First-principles data

1. Ti2Mo2Ru (I4/mmm, #139), Zr_{Ti}, 1 out of 10: r2SCAN+D3(BJ)-ATM ΔE_sub 0.49 eV
2. orthorhombic SiSe2, W_{Si}, 1 out of 16: r2SCAN (remark: doubtful: it includes the strain energy of another functional's geometry) ΔE_sub 2.37 eV
3. MgAg2SiS4 (I-42m, #121), Ga_{Si}, 1 out of 4: HSE06 (remark: doubtful: a missing or small moment may come from starting with too little spin, or none) ΔE_sub 1.24 eV
4. Sr3Hf2O7 (Ccce, #68), S_{O} (site 2 of 3), 1 out of 14: PBEsol ΔE_sub 2.30 eV
5. La2AgSi3 (Fmmm, #69), Y_{La} (next to 4 Ag and 8 Si), 1 out of 8: BEEF-vdW (remark: doubtful: it includes the strain energy of another functional's geometry) ΔE_sub 0.33 eV
6. Sr2SnO4 (P42/ncm, #138), Ta_{Sn}, 1 out of 4: SCAN+rVV10 (remark: doubtful: it includes the strain energy of another functional's geometry) ΔE_sub -2.43 eV
7. LaAlGe (P63/mmc, #194), Zr_{La} (site 1 of 2), 1 out of 12: r2SCAN ΔE_sub 1.73 eV
8. AgZn2GaO4 (I-42m, #121), Ca_{Ag}, 1 out of 4: HSE06 (remark: doubtful: it includes the strain energy of another functional's geometry) ΔE_sub -4.33 eV
9. W3ReSSe7 (P1, #1), Sc_{W} (next to 2 S and 4 Se), 1 out of 6: rVV10 (remark: doubtful: the cell's symmetry or starting geometry may have kept it from a lower structure) ΔE_sub -1.23 eV
10. La2Rh3PdSn2 (P3m1, #156), Al_{Sn} (next to 3 Pd and 3 Rh), 1 out of 8: PBEsol ΔE_sub -0.03 eV
11. Ga6P2As3Sb (Pmm2, #25), Mg_{Ga} (site 1 of 4), 1 out of 12: AM05 (remark: doubtful: it includes the strain energy of another functional's geometry) ΔE_sub 0.43 eV
12. Nb2TiC3 (C2/m, #12), O_{C} (site 1 of 2), 1 out of 18: optPBE-vdW (remark: doubtful: it includes the strain energy of another functional's geometry) ΔE_sub -3.47 eV
13. LaScGa6 (P4/mmm, #123), Hg_{Ga} (next to 8 Ga and 4 La), 1 out of 24: PBEsol ΔE_sub 0.29 eV
14. MgZnO2 (Cmmm, #65), N_{O} (site 3 of 4), 1 out of 12: PBEsol ΔE_sub 4.71 eV
15. MgCoCrS4 (Imma, #74), Bi_{S} (next to 2 Co, 1 Cr and 1 Mg), 1 out of 16: WC (remark: doubtful: it includes the strain energy of another functional's geometry) ΔE_sub 2.75 eV
16. Y2TeSe (P63/mmc, #194), I_{Se}, 1 out of 8: PBEsol ΔE_sub 2.45 eV
17. Mg2RhSn (P63/mmc, #194), Pd_{Rh}, 1 out of 8: r2SCAN ΔE_sub -0.10 eV
18. Ba3SrNb2O9 (P-3m1, #164), Na_{Ba} (12-fold site), 1 out of 9: mBEEF (remark: doubtful: it includes the strain energy of another functional's geometry) ΔE_sub 5.34 eV
19. K2ScTlI6 (R3, #146), Br_{I} (site 2 of 2), 1 out of 24: r2SCAN+D3(BJ)-ATM (remark: doubtful: it includes the strain energy of another functional's geometry) ΔE_sub -0.54 eV
20. MgSiO3 post-perovskite (Cmcm, #63), Ge_{Mg}, 1 out of 6: HSE06 ΔE_sub 5.40 eV
21. AgGaSeTe (I212121), P substituting for Te, 1 in 8: HSE06 (remark: doubtful: it includes the strain energy of another functional's geometry) ΔE_sub 1.54 eV
22. BaP3 (C2/m, #12), Sn_{P} (3-fold site), 1 out of 24: r2SCAN+rVV10 ΔE_sub 1.23 eV
23. HfTi3VN5 (R3m, #160), Fe_{V}, 1 out of 4: optB88-vdW (remark: doubtful: it includes the strain energy of another functional's geometry) ΔE_sub 2.28 eV
24. Cr3Si-type Nb3Si, Hf_{Nb}, 1 out of 24: optB86b-vdW (remark: doubtful: it includes the strain energy of another functional's geometry) ΔE_sub 0.31 eV